[LDA] MnAu₂Ga (110) surface [Fm-3m], 4.5 Å film: net spin moment = 1.09 μ_B/atom
[PET-OMat-S (machine-learned potential)] CoRh₃Sb₈ [P1]: incompressibility = 102 GPa
[LDA] Ga3AlN2As2 [Cm]: D(E) averaged from about 0.4 eV below to about 0.4 eV above E_F = 0.131 states/eV per atom
[vdW-DF3-opt2] BaCaZn (100) surface [I4mm], 13.5 Å film: E_vac − E_F = 2.97 eV
[r²SCAN] NbRu₂Ni [P4/mmm], vanadium-on-niobium substitution, 1 in 8: D(E) averaged from about 0.4 eV below to about 0.4 eV above E_F = 0.776 states/eV per atom
[GGA-PBEsol] anti-ThCr2Si2-type La₂BiO₂, vanadium-on-lanthanum substitution, 1 in 10: substitutional energy = 4.53 eV
[HISS] TiMoSi [Pnma]: calculated energy gap = 0.00 eV
[GGA-PBEsol] Zn₆Te₅Se [I222]: optical transition energy (median) = 3.480 eV, E_mix (ref. ZnTe and ZnSe, both P6422) = 8.042 meV per atom
[HSE06+D3(BJ)] Sb₆Se₄Te₅ [P-1], point defect V(Se)× (6-fold site), 30-atom cell, from the pure elements (remark: doubtful: it includes the strain energy of another functional's geometry): formation energy E_f = 2.02 eV
[GGA-PBEsol] palmierite-type Ba₃Nb₂O₈, point defect Y(Nb), 1 in 4: cell spin magnetic moment = 2 Bohr magnetons, maximum local spin moment = 0.494 Bohr magnetons
[r²SCAN] Cd2Ge2P3As [C2]: atomic volume = 23.1 A^3/atom
[r²SCAN] delafossite copper gallium oxide, point defect Au(Ga), 7.69% Au: cell spin magnetic moment = 2 Bohr magnetons, maximum local spin moment = 0.797 Bohr magnetons